DFT results

| Formula | Symmetry | Case | Theory | Atomic volume [Å³ per atom] |
|---|---|---|---|---|
| NiPd₄RuSi₃ | Amm2 | - | N12 | 13.4 |
| ordered LaCo₂In₀.₅Ga₁.₅ | P-4m2 | +1% [001] uniaxial strain | MACE-MPA-0 (machine-learned potential) | 18.2 |